Hf2TiC3 (I4/mmm) (same cell size and shape as Hf2ZrC3) was studied in PBEsol, where its room-temperature resistivity equals 30 μΩ-cm.